At the HSE06+D3(BJ) level, P at the Sb position in triclinic Bi$_2$Sb$_2$STe$_5$ [P$\bar{1}$, No. 2] (1 in 6) shows a computed widest band gap in the vicinity of the Fermi level of 0.413 eV and a computed occupied-unoccupied gap of 0.413 eV.
According to DFT (r2SCAN), rhombohedral Pd$_3$Zn$_2$Al$_2$ (0001) [R$\bar{3}$m, No. 166] (13.6 Å film) has a vacuum work function of 4.26 eV.
According to PET-OMAD-S (machine-learned potential), a neutral In vacancy defect in tetragonal In$_2$AlPAs$_2$ [I$\bar{4}$m2, No. 119] (30-atom cell, from the pure elements) has a defect formation enthalpy ΔH$_f$ of 3.62 eV.
At the r2SCAN+D4 level, a neutral Ar interstitial in triclinic KCu$_2$BiCl$_6$ [P$\bar{1}$, No. 2] (30-atom cell) shows a computed widest band gap in the vicinity of the Fermi level of 1.837 eV and a computed occupied-unoccupied gap of 1.837 eV.